Calculated properties

1. zinc-blende SiGe, Ta_{Si}, an ordered alloy, charge -1, spin 1, about Td symmetry, nucleus: Si with 4 Ge at 2.39 to 2.40 Å, 7.87 Å from the atom with the most spin, mean of 12 alike: HSE06 (remark: the isotropic part lacks core polarization) ²⁹Si A-tensor principal component of least magnitude -1.15 MHz, ²⁹Si principal hyperfine coupling constant (intermediate in magnitude) -1.31 MHz, ²⁹Si principal hyperfine coupling constant of largest magnitude -1.41 MHz
2. fluorinated α-phase Al2O3(0001), 15.3 bridging fluorine atoms per square nanometre, recoil ejection of F from the surface, kick 50° from the outward normal at a random open azimuth to the F atom, which has 2 F-Al bonds to the surface and is outermost, 1.37 nm² cell at 0 K: r2SCAN molecular dynamics (remark: not checked against measurements) estimated final outward KE of ejected F following a recoil of 13.18 eV 0.00 eV, estimated final outward KE of ejected F following a recoil of 17.56 eV 3.25 eV
3. beta-gallium(III) oxide in C2/m, V_{Ga}–Mg_{Ga}, on the Ga site with 4 O neighbours at a mean 1.84 Å and the Ga site with 6 O neighbours at a mean 2.00 Å, net spin 2 μB at charge -2 and 1 μB at charge -3, in a metastable form at charge -3: r²SCAN (remark: the pair isn't bound at some charges; the host also self-traps holes; its two charges lie on unlike sites; such energies were too low in their lab check) E_em^vert (h⁺ capture, initial q = -3) 0.82 eV, vertical optical ionization energy, hole to the valence band, initial charge state -2 2.76 eV
4. Si_Sn-doped Zn2SnO4 (P4122) at 12.5% site fraction, 1.5×10²¹ Si/cm³, periodic array of neutral dopants, at the undoped r2SCAN lattice, no spin-orbit coupling: LAK on r2SCAN geometries (remark: not checked against measurements) ratio of doped to pristine conduction band velocity where E_F would lie with one electron per dopant, corrected for the array's zone folding 0.99, conduction-band spectral weight after unfolding, at the energy one electron per impurity atom would reach 97 %, Si-projected weight of the conduction band at the E_F expected for one electron per dopant 0.7 %, contribution of the replaced host atom to the conduction band before doping, at the Fermi level for one electron per dopant 2.8 %
5. GaP (gallium phosphide) in F-43m, interstitial H at the core of the 30° Shockley partial dislocation with P core atoms, Burgers vector 1/6⟨112⟩, line along ⟨110⟩, glide plane (111), core structure: glide set, with its core atoms paired along the line, one defect per 15.4 Å of line: r²SCAN nearest-neighbour distance of H in the bulk, charge state +1 1.42 angstrom, Lowdin charge of H, bulk defect in charge state +1 -0.02 e
6. the aqueous cleavage of the Ti-O bond of Ti(OH)F2-OTi(OH)3 (a cluster model of TiO2) by H3PO4, 3 further explicit waters, etchant at 1 mol/L, an alternative to the lowest path found, a path on which the metal first binds the new group: r2SCAN-D4/SMD//B3LYP-D4 (remark: this method missed its lab check; the metal has fewer neighbors than in many solids, so may react far more easily than its film; the metal may hold too few waters; ωB97M-V's barriers on metals are below measured ones; forms with a further bridge, which can be much lower, were left out) overall free-energy barrier ΔG‡ (25 °C, largest climb from the reactants or any earlier minimum) 54.5 kJ/mol
7. Ga3AlP4 in P-43m, Br_{P}, an ordered alloy, with the pure elements as reservoirs: rev-vdW-DF2 with HSE06 band edges (remark: not checked against measurements) formation energy for E_F in the middle of the band gap 1.63 eV, most stable charge state with the Fermi level at midgap 2 e
8. reactant complex of the gas-phase abstraction MoH2(EtCp)2 + CH3 → MoH2(cyclo[C(CH2CH2)CHCHCHCH])(EtCp) + CH4, doublet: PW6B95-D3(BJ)//ωB97X-D3(BJ) (remark: not checked against measurements) ΔH_298 with respect to the isolated reactants -2.8 kJ/mol
9. MgZnO2 in Pmc21, Li on Mg's site, an ordered alloy: DD-RSH-CAM (remark: the host's gap may be too wide; this method missed its lab check) charge-state transition level (+1/0) referenced to the VBM 1.58 eV, charge-state transition level (+1/0) under the CBM 4.15 eV, charge-state transition level (0/-1) referenced to the VBM 2.42 eV, charge-state transition level (0/-1) under the CBM 3.31 eV
10. amorphous HfO2/monolayer WSe2 stack, O atom (bonded to 2 Hf at 1.93 to 1.98 Å with an angle of 109°; 3.0 Å from the defect's centre; 1.2 Å into the amorphous HfO2 from the interface) at an O dangling bond (backed by one Hf) with Cl in place of the O (charge 0; 1.2 Å into the amorphous HfO2 from the interface) in a stack: HSE06 ΔSCF on HSE06+D3(BJ) geometries (remark: atoms' shifts narrowly missed their lab check; one small model of the interface) O 1s binding energy shift relative to the average inside the defect-free amorphous HfO2 -0.97 eV
11. InGaZnO4 (IGZO) in P2/m, F_{i}–F_{O}, with its cations ordered, on the O site with 2 Ga + 2 Zn neighbours at a mean 1.99 Å, net spin 2 μB at charge +2 and 1 μB at charge +1, in a metastable form at charge +1: HISS (remark: such values missed their lab check) vertical optical emission energy, conduction band to defect, charge +2 before capture 2.00 eV, vertical optical ionization energy, hole to the valence band, initial charge state +2 2.04 eV
12. reaction MoO2(acac)2* → MoO2(acac)* + acac* on Mo(110) precovered with 1.1 acac per nm², 1.75 nm² cell, acac: acetylacetonate: optB88-vdW//rev-vdW-DF2 (remark: the same calculation in rev-vdW-DF2 missed its lab check on clean surfaces' barriers; the barrier may be far too high, as the path may not begin at the reactant's lowest pose; the search may have missed a lower arrangement of the layer) energy of the activated complex relative to the reactant in the gas phase -5.70 eV
13. bare TiN(100), one impact of a neutral 5 eV H atom, incident along the normal, on a line that passes 1.08 Å from N at the top and 1.12 Å from Ti 0.2 Å below the top, slab at 0 K, depths below the host's highest atom, negative above it: r2SCAN molecular dynamics (remark: one trajectory, not a mean; leaves out the loss to the electrons, which may be larger) r(projectile–nearest atom) at t = 13 fs 1.09 angstrom, r(projectile–nearest atom) at t = 15.2 fs 0.94 angstrom, r(projectile–nearest atom) at t = 19.7 fs 1.51 angstrom, r(projectile–nearest atom) at t = 22 fs 2.04 angstrom, r(projectile–nearest atom) at t = 24.3 fs 2.62 angstrom, r(projectile–nearest atom) at t = 28.9 fs 3.82 angstrom
14. SiH3Cl* dissociation to SiH2Cl* + H* on the (111) face of Si-terminated NiSi2 carrying 1.7 PF3 per nm², 1.15 nm² cell: rev-vdW-DF2 (remark: not checked against measurements; an adsorbed state may be short-lived) reaction energy for separately adsorbed reactants and products -0.87 eV
15. reaction of Hf(OH)2I2 with H2O to form Hf(OH)3I and HI in the gas phase: r2SCAN-D4//ωB97X-D3(BJ) (remark: the same calculation in ωB97M-V missed its lab check on transition metals' reaction enthalpies) Δ_rH(298 K) 13.6 kJ/mol
16. Nb2N (diniobium nitride) in P-31m, tin diffusion via vacancies, on Nb's site, paired with a vacancy of Nb, rich limits set by the pure elements or spontaneous vacancies, ignoring other compounds: r²SCAN (remark: this method missed its lab check; diffusion in real samples may be far faster) E_a for diffusion, equilibrium c_v, Nb-rich 5.79 eV, E_a for diffusion, equilibrium c_v, N-rich 4.22 eV